Zr2Nb2Ru in No. 160 by PBEsol → DOS within ~0.4 eV of EF 0.964 states/eV per atom, alloy formation enthalpy from the R-3m parent compounds Zr4Ru and Nb4Ru 62.69 meV atom⁻¹
Sc5ZrRh6 in No. 12 by HISS → DOS within ~0.4 eV of EF 0.345 states/eV per atom